Compound & Symmetry & System & Functional & Remark & Result \\
\hline
In3GaO6 & Ia-3 & Cl on O's site & r2SCAN with HSE06 band edges & further charges may be stable & donor level (+1/0) above E$_{v}$ 2.72 eV; donor level (+1/0) below E$_{c}$ 0.02 eV \\
AlN & - & Al-site Be neighboring Al-site Be & HSE06 & - & E$_{bind}$ (positive = bound) for Fermi energy at mid-gap -0.60 eV; E$_{bind}$ (positive = bound) for Fermi energy at the conduction band edge -0.60 eV; E$_{bind}$ (positive = bound) for neutral defects 0.15 eV \\